* quadruple perovskite DyCu3Fe4O12: r²SCAN+U formation energy per atom -1.62 eV/atom
* Ba2InAlO5 in P63/mmc: r2SCAN formation energy per atom -2.79 eV/atom
* Al2S3 in R-3c: r2SCAN formation energy per atom -1.21 eV/atom; vs expt.: Al2S3 (P61): formation enthalpy -1.5 eV/atom (298 K, combustion microbomb calorimetry)
* monoclinic Sc2Zr2N3 in #12: r2SCAN formation energy per atom -1.77 eV/atom
* hexagonal EuYSi4N7 in #186: r2SCAN formation energy per atom -1.46 eV/atom
* calcium ferrite-type MgAl2O4: r2SCAN formation energy per atom -3.16 eV/atom; vs expt.: MgAl2O4 (spinel, Fd-3m): formation enthalpy -2288 kJ/mol (298 K)
* Sr3TbRhO6 in R-3c: r2SCAN formation energy per atom -2.82 eV/atom
* tetragonal Ag2HgSiSe4 in #121: r²SCAN+rVV10 formation energy per atom -0.29 eV/atom
* triclinic KLi3PbO4 in #2: r2SCAN formation energy per atom -1.68 eV/atom
* triclinic GaPSe2S2 in #1: r²SCAN+rVV10 formation energy per atom -0.43 eV/atom
* rhombohedral ZnMn3Fe8O16 in #160: r²SCAN+U formation energy per atom -1.80 eV/atom
* hexagonal K3Ta3O6(BO3)2 in #189: r2SCAN formation energy per atom -2.87 eV/atom
* monoclinic Cu2ZnSiTe2S2 in #5: r2SCAN formation energy per atom -0.41 eV/atom
* LiHgPO4 in P-421m: r2SCAN formation energy per atom -1.94 eV/atom
* SrCuF5 in C2/c: r2SCAN formation energy per atom -2.75 eV/atom
* tetragonal Cs2Ag2TiS4 in #132: r²SCAN+rVV10 formation energy per atom -1.20 eV/atom
* monoclinic MgCoP4O12 in #15: r²SCAN+U formation energy per atom -2.46 eV/atom
* Sc4ZrN5 in Immm: r2SCAN formation energy per atom -2.17 eV/atom
* monoclinic AuSbTe in #15: r²SCAN+rVV10 formation energy per atom -0.12 eV/atom
* tetragonal Cu2InGaS4 in #121: r2SCAN formation energy per atom -0.67 eV/atom
* hexagonal SmPtP in #187: r2SCAN formation energy per atom -1.52 eV/atom
* tetragonal Ba2Fe2OS2F2 in #139: r2SCAN formation energy per atom -2.36 eV/atom
* orthorhombic Ca3SbAs in #59: r²SCAN+rVV10 formation energy per atom -1.30 eV/atom
* beta-KBiSe2: r²SCAN+rVV10 formation energy per atom -0.93 eV/atom
* monoclinic Sr8Mn2FeN8 in #12: r2SCAN formation energy per atom -0.85 eV/atom
* monoclinic V6O13 in #12: r²SCAN+U formation energy per atom -2.40 eV/atom; vs expt.: formation enthalpy -1062 kcal/mol, or -2.424 eV/atom (298 K)
* tetragonal Ba4In2Te2Se5 in #127: r²SCAN+rVV10 formation energy per atom -1.73 eV/atom
* triclinic K2CdCr2O8·2H2O in #2: r2SCAN formation energy per atom -1.68 eV/atom
* ErCrO4 in I4122: r²SCAN+U formation energy per atom -2.82 eV/atom
* Li2MnF6 in P-3m1: r²SCAN+U formation energy per atom -2.86 eV/atom
* monoclinic NiFeS4 in #14: r2SCAN formation energy per atom -0.46 eV/atom
* triclinic La4Bi2O9 in #1: r2SCAN formation energy per atom -2.82 eV/atom